Simulation summary

When the surface reaction cyclo[CH(O)CH2CH2CHCHCH2CH2CH](ads) → cod(ads) + O(ads) on Ir(100) (cod: 1,5-cyclooctadiene) is calculated with rev-vdW-DF2, the O-C distance in the transition state (breaking bond) is 2.08 Å, the magnitude of the transition state's imaginary frequency (rigid slab) is 318 cm-1, the net Bader charge on the adsorbate in the transition state is -0.68 e and the zero-point correction to the forward barrier is -0.07 eV.